Simulation summary

crystal, system, functional, remark, result
"fluorinated monoclinic HfO2(-111), with 18.3 F per nm², then modified (O replaced by 2 F: 2.3 per nm²)", "recoil ejection of HfF4 from the surface, kick along the outward normal to the group HfF4 as a whole with ligands that it shared with its neighbours, which has 3 Hf-F and 2 F-Hf bonds to the surface and whose Hf lies 1.52 Å below the highest atom, 1.31 nm² cell at 0 K, one trajectory after a recoil of 10.42 eV", r2SCAN molecular dynamics, "may be off, as the trajectory didn't conserve energy well", largest displacement in the slab (as the HfF4 comes clear) 2.39 Å
"Si0.5Ge0.5(100)-(2×1), with one H on each dimer atom, then modified (added O: 3.3 per nm²)", "recoil ejection of SiO from the surface, kick along the outward normal to the group SiO as a whole with ligands that it shared with its neighbours, which has 3 Si-Ge and 1 O-Si bonds to the surface and whose Si lies 3.54 Å below the highest atom, 1.22 nm² cell at 0 K, one trajectory after a recoil of 14.81 eV", r2SCAN molecular dynamics, -, largest displacement in the slab (as the SiO comes clear) 1.76 Å